First-principles data

Q: What does r2SCAN+rVV10 give for the ligand transfer F* + Ti(NMe2)4 → NMe2* + TiF(NMe2)3, which hands NMe2 to a top Hf atom (originally bonded to 6 F) on (100) facet of HfF$_{4}$ (surface area of 1.52 nm² per cell)?
A: The length of the newly formed N-Hf bond in the product is 1.98 Å.